Calculated properties

PBE gives Na3Li5Se4 (P-43m) (remark: doubtful: the cell and its end members may not have kept one structure) an energy of mixing from Li2Se and Na2Se in the Fm-3m structure of 54.62 meV/atom.